Calculated properties

Formula, Space group, System, Theory, Result, experiment
Ti₃MoN₂, "C222, #21", -, PET-OMat-S (machine-learned potential), Voigt–Reuss–Hill shear modulus 83.70 GPa; VRH Young's modulus 218.2 GPa; largest normal-mode wavenumber at the simulation cell's Brillouin-zone center 623.2 cm^-1; energy per atom referenced to the Imm2 atomic arrangement -0.623 meV atom⁻¹, -
Rb₂AuCuO₄, "Amm2, #38", -, SevenNet-0 (machine-learned potential), Voigt–Reuss–Hill shear modulus 12.15 GPa; VRH Young's modulus 32.04 GPa; ν_H 0.319; longitudinal wave velocity of the polycrystalline aggregate 3.087 km s⁻¹; polycrystalline transverse sound velocity 1.591 km s⁻¹; Debye temperature from elastic wave velocities 190.9 K, -
RbPbBr3, Pm-3m, at 2 GPa, LDA, Voigt–Reuss–Hill shear modulus 9.71 GPa; VRH Young's modulus 26.59 GPa; elastic stiffness coefficient c11 82.73 GPa; elastic stiffness coefficient c12 9.30 GPa; elastic stiffness coefficient c44 2.15 GPa, -
Ag₅CuSn₂, "Pm, #6", -, PET-OMat-S (machine-learned potential), Voigt–Reuss–Hill shear modulus 15.99 GPa; VRH Young's modulus 44.77 GPa; ν_H 0.400; longitudinal wave velocity of the polycrystalline aggregate 3.211 km s⁻¹; polycrystalline transverse sound velocity 1.309 km s⁻¹; Debye temperature from elastic wave velocities 166.2 K, -
marcasite-type RuAs₂, -, -, MACE-MPA-0+D3(BJ) (machine-learned potential), Voigt–Reuss–Hill shear modulus 113.8 GPa; VRH Young's modulus 283.3 GPa; ν_H 0.245; longitudinal wave velocity of the polycrystalline aggregate 6.344 km s⁻¹; polycrystalline transverse sound velocity 3.687 km s⁻¹; Debye temperature from elastic wave velocities 477.5 K, -
w-BN, "P6₃mc, #186", -, LDA, Voigt–Reuss–Hill shear modulus 405.3 GPa; VRH Young's modulus 905.3 GPa; elastic stiffness coefficient c11 980.1 GPa; elastic stiffness coefficient c12 137.3 GPa; elastic stiffness coefficient c13 57.04 GPa, "BN (cubic, F-43m): shear modulus = 409 GPa (isotropic average); BN (hexagonal, P63/mmc): Young's modulus = 33.8 GPa (ceramic, 298 K, hot-pressed, perpendicular to pressing direction)"
Hf₂ZrTiN₄, "P2/m, #10", -, PET-OMat-S (machine-learned potential), Voigt–Reuss–Hill shear modulus 138.2 GPa; VRH Young's modulus 348.8 GPa; ν_H 0.262; longitudinal wave velocity of the polycrystalline aggregate 6.516 km s⁻¹; polycrystalline transverse sound velocity 3.700 km s⁻¹; Debye temperature from elastic wave velocities 544.9 K, -
Ti, "Fm-3m, #225", -, GFN1-xTB (tight binding), Voigt–Reuss–Hill shear modulus 61.58 GPa; VRH Young's modulus 162.9 GPa; elastic stiffness coefficient c11 222.6 GPa; elastic stiffness coefficient c12 118.5 GPa; elastic stiffness coefficient c44 68.90 GPa; ν_H 0.323, "Ti (P63/mmc): shear modulus = 44.8 GPa (polycrystal, 298 K), Young's modulus = 115.7 GPa (isotropic), Poisson's ratio = 0.34 (>99% pure)"
RuNiSi2, P21, -, MACE-MPA-0 (machine-learned potential), Voigt–Reuss–Hill shear modulus 85.28 GPa; VRH Young's modulus 223.9 GPa; ν_H 0.313; longitudinal wave velocity of the polycrystalline aggregate 6.517 km s⁻¹; polycrystalline transverse sound velocity 3.403 km s⁻¹; Debye temperature from elastic wave velocities 492.8 K, -
Ga₄As₃Sb, "Pmm2, #25", -, GFN1-xTB (tight binding), Voigt–Reuss–Hill shear modulus 26.93 GPa; VRH Young's modulus 69.69 GPa; ν_H 0.294; H_V (empirical estimate) 4.066 GPa; longitudinal wave velocity of the polycrystalline aggregate 4.241 km s⁻¹; polycrystalline transverse sound velocity 2.290 km s⁻¹, -
half-Heusler LaPtBi, -, -, PBEsol, Voigt–Reuss–Hill shear modulus 36.45 GPa; VRH Young's modulus 96.13 GPa; elastic stiffness coefficient c11 153.0 GPa; elastic stiffness coefficient c12 56.11 GPa; elastic stiffness coefficient c44 30.09 GPa; ν_H 0.319, -
hexagonal diamond Si, "P6₃/mmc, #194", -, GFN1-xTB (tight binding), Voigt–Reuss–Hill shear modulus 44.65 GPa; VRH Young's modulus 113.5 GPa; elastic stiffness coefficient c11 150.3 GPa; elastic stiffness coefficient c12 53.75 GPa; elastic stiffness coefficient c13 41.74 GPa; elastic stiffness coefficient c33 170.9 GPa, "Si (Fd-3m): shear modulus = 63.7 GPa (300 K), Young's modulus = 160 GPa (300 K, nominal value)"
LiSnSb, "Cmc2₁, #36", -, PET-OMAD-S (machine-learned potential), Voigt–Reuss–Hill shear modulus 14.43 GPa; VRH Young's modulus 38.24 GPa; ν_H 0.325; longitudinal wave velocity of the polycrystalline aggregate 3.141 km s⁻¹; polycrystalline transverse sound velocity 1.601 km s⁻¹; Debye temperature from elastic wave velocities 184.3 K, -
Li₂InSn, "Fm-3m, #225", at 2 gigapascals, PET-OMat-S (machine-learned potential), Voigt–Reuss–Hill shear modulus 22.21 GPa; VRH Young's modulus 56.65 GPa; elastic stiffness coefficient c11 59.46 GPa; elastic stiffness coefficient c12 33.26 GPa; elastic stiffness coefficient c44 31.64 GPa; ν_H 0.275, -
Si₇C, "P-43m, #215", -, SevenNet-l3i5 (machine-learned potential), Voigt–Reuss–Hill shear modulus 41.88 GPa; VRH Young's modulus 111.0 GPa; elastic stiffness coefficient c11 144.0 GPa; elastic stiffness coefficient c12 86.87 GPa; elastic stiffness coefficient c44 54.13 GPa, -
GaAs, F-43m, on the lattice of GaP, PBE+D3(BJ), Voigt–Reuss–Hill shear modulus 43.06 GPa; VRH Young's modulus 114.9 GPa; elastic stiffness coefficient c11 151.9 GPa; elastic stiffness coefficient c12 96.71 GPa; elastic stiffness coefficient c44 58.05 GPa, "unstrained GaAs (F-43m): shear modulus = 46.6 GPa, Young's modulus = 117 GPa, C11 = 117.6 GPa (single crystal); unstrained GaAs (zinc blende, F-43m): C12 = 53.8 GPa (300 K), C44 = 59.4 GPa"
In₂GaSb₃, "I-4m2, #119", -, MACE-MPA-0 (machine-learned potential), Voigt–Reuss–Hill shear modulus 19.83 GPa; VRH Young's modulus 51.66 GPa; elastic stiffness coefficient c11 76.17 GPa; elastic stiffness coefficient c12 17.97 GPa; elastic stiffness coefficient c13 36.15 GPa; elastic stiffness coefficient c33 60.37 GPa, -
WSO₆, "P4/mmm, #123", -, PET-OMat-S (machine-learned potential), Voigt–Reuss–Hill shear modulus 113.0 GPa; VRH Young's modulus 272.3 GPa; elastic stiffness coefficient c11 444.0 GPa; elastic stiffness coefficient c12 25.25 GPa; elastic stiffness coefficient c13 -0.79 GPa; elastic stiffness coefficient c33 448.1 GPa, -
In₂GaPAs₂, "P3m1, #156", -, r2SCAN, Voigt–Reuss–Hill shear modulus 34.07 GPa; VRH Young's modulus 86.80 GPa; elastic stiffness coefficient c11 113.2 GPa; elastic stiffness coefficient c12 40.46 GPa; elastic stiffness coefficient c13 34.66 GPa, -
CaTiO₂S, "P4/mmm, #123", -, PBE, Voigt–Reuss–Hill shear modulus 72.15 GPa; VRH Young's modulus 180.0 GPa; elastic stiffness coefficient c11 307.6 GPa; elastic stiffness coefficient c12 109.8 GPa; elastic stiffness coefficient c13 37.89 GPa, -
Cd₂SeTe, "R3m, #160", at the lattice parameters of Hg₂SeTe, PBE, Voigt–Reuss–Hill shear modulus 14.17 GPa; VRH Young's modulus 37.43 GPa; elastic stiffness coefficient c11 57.04 GPa; elastic stiffness coefficient c12 24.96 GPa; elastic stiffness coefficient c13 22.00 GPa; elastic stiffness coefficient c33 61.80 GPa, -
ZrTi3Si4, Pm, -, MACE-MPA-0 (machine-learned potential), Voigt–Reuss–Hill shear modulus 87.17 GPa; VRH Young's modulus 217.6 GPa, -
Mn₃Fe₃Ga₂, "C2/m, #12", -, PET-OMat-S (machine-learned potential), Voigt–Reuss–Hill shear modulus 61.50 GPa; VRH Young's modulus 161.2 GPa; ν_H 0.311; longitudinal wave velocity of the polycrystalline aggregate 5.281 km s⁻¹; polycrystalline transverse sound velocity 2.768 km s⁻¹; Debye temperature from elastic wave velocities 400.4 K, -
In2Al3Bi5, R3m, -, PET-OMat-S (machine-learned potential), Voigt–Reuss–Hill shear modulus 16.62 GPa; VRH Young's modulus 42.81 GPa; ν_H 0.288; longitudinal wave velocity of the polycrystalline aggregate 2.997 km s⁻¹; polycrystalline transverse sound velocity 1.635 km s⁻¹; Debye temperature from elastic wave velocities 164.1 K, -